Calculated properties

[r²SCAN] SnMoO4 (Cmmm, #65): formation energy = -1.89 eV per atom
[r²SCAN] TlCu3Re6Te3Se3S5 (R3c, #161): formation energy = -0.38 eV per atom
[r²SCAN] MnFe3Co4 (Im-3m, #229): formation energy = -0.23 eV per atom
[r²SCAN] marcasite-type OsTe2: formation energy = -0.15 eV per atom